Computed values

At the r²SCAN+rVV10 level, Au(111) (Fm-3m)/Ca2Ge(011) (Pnma), coincidence cell 2 shows a minimum interfacial distance of 2.53 angstrom and a dipole-induced potential shift at the interface of 2.72 eV.
According to r²SCAN+rVV10 with HSE06 band edges, SrAg5(10-10) (P6/mmm)/BaNiO3(10-10) (P63/mmc) (remark: this method failed a lab check: a barrier's change between two metals on one substrate) has an electron barrier height of 0.512 eV and a hole barrier height of 2.69 eV.
According to r²SCAN+rVV10 with HSE06 band edges, the Li3PO4(100) (Pnma)/Ca4Bi2O(001) (I4/mmm) heterojunction has a valence-band offset (Li3PO4 minus Ca4Bi2O) of -5.12 eV and a conduction-band offset (Li3PO4 minus Ca4Bi2O) of 1.93 eV.
According to r²SCAN+rVV10 with HSE06 band edges, the Cu(001)/YF3(010) interface has an electron barrier height of 3.64 eV.